First-principles data

I4/mmm WSi2(001) on Pa-3 PdAs2(100) | r2SCAN+rVV10 | work of separation: 1.97 J m-2 | minimum distance across the interface d_min: 2.30 Å | V_CPD: -0.549 eV
ZrNBr on PtTeS | r2SCAN+rVV10 | interlayer adhesion energy: 13.8 meV/Å² | interlayer distance: 3.41 Å | interface dipole: -0.146 eV
trigonal Nd₂O₂S(01-11)/tetragonal SnO₂(100) | r2SCAN+rVV10 | work of separation: 0.957 J m-2 | minimum distance across the interface d_min: 2.03 Å | interface dipole: -1.18 eV
SnSe(010) (Cmcm)/tetragonal XeF₂(101), fit 2 | r2SCAN+rVV10 | work of separation: 2.31 J m-2 | minimum distance across the interface d_min: 2.04 Å | interface dipole: -2.12 eV